Zn4SSeTe2 (Amm2) by Stillinger-Weber (force field) => elastic Debye temperature 286.2 K
La2Ni (C2/m) by PBEsol => elastic Debye temperature 163.2 K
Ca2Mn2P2N (C2/m) by PBEsol => elastic Debye temperature 497.1 K
Gd3ScCu16Ga4 (P-43m) by PET-OMat-S (machine-learned potential) => elastic Debye temperature 293.0 K
LaY2Lu3N6 (C2/m) by PET-MAD-S 1.6 (machine-learned potential) => elastic Debye temperature 498.8 K
IrPdSi2 (P21/m) by PBEsol => elastic Debye temperature 399.1 K
Ga2TeSe4 (I4/m) by PBEsol => elastic Debye temperature 219.0 K
La8Ag2Al (C2/m) by PBEsol => elastic Debye temperature 135.8 K
SrCaPt6Ga4 (P6/mmm) by HSE06 => elastic Debye temperature 313.4 K
Rb2ZrSb2 (Ibam) by PET-OMat-S (machine-learned potential) => elastic Debye temperature 116.0 K
Mg5S3Te2 (Immm) by PET-OMat-S (machine-learned potential) => elastic Debye temperature 385.5 K
Rb2Cu2HfTe4 (C222) by PBEsol => elastic Debye temperature 169.0 K
KLuO2 (P63/mmc) by PBEsol => elastic Debye temperature 385.9 K
LiMgInO3 (Imm2) by PBEsol => elastic Debye temperature 603.6 K
LaScZrPt2 (F222) by r2SCAN => elastic Debye temperature 200.9 K
MgGa2GeN4 (I-42m) by PBEsol => elastic Debye temperature 616.5 K
MgN6 (Fddd) by PET-OMAD-S (machine-learned potential) (remark: doubtful: it relaxed to a cell whose proportions differ from the given one's by over 8%) => elastic Debye temperature 254.3 K
Ba2VSe4 (P21/m) by PET-OMat-S (machine-learned potential) => elastic Debye temperature 158.2 K
SrLaAsS (R3m) by PBEsol => elastic Debye temperature 294.4 K
La3Al2Ge4 (C2/m) by PET-OMAD-S (machine-learned potential) => elastic Debye temperature 236.6 K
Al6PAs5 (C2) by MACE-MPA-0 (machine-learned potential) => elastic Debye temperature 385.1 K
La4Ag2As4SO (Cm) by SevenNet-0 (machine-learned potential) => elastic Debye temperature 205.4 K
NbRu4CuAl4 (Amm2) by PBEsol => elastic Debye temperature 489.0 K
In5NP3As (Cm) by PBEsol => elastic Debye temperature 285.2 K
RhWO5 (Pmma) by MACE-MPA-0 (machine-learned potential) => elastic Debye temperature 525.5 K
Ba3Cd4Au4 (Immm) by SevenNet-0 (machine-learned potential) => elastic Debye temperature 124.0 K
Sr3LiPd3 (Cmcm) by PET-MAD-S 1.6 (machine-learned potential) => elastic Debye temperature 208.8 K
Y5SbBi4 (Immm) by PBEsol => elastic Debye temperature 221.5 K
MgZnGa (P-6m2) by PBEsol => elastic Debye temperature 258.1 K
Rb2Na2Cd2Te3Se (Pm) by SevenNet-0 (machine-learned potential) => elastic Debye temperature 104.0 K
WRu2Ga (P4/mmm) by PBEsol => elastic Debye temperature 403.1 K
ScLuS3 (Pnma) by PET-OMAD-S (machine-learned potential) => elastic Debye temperature 305.1 K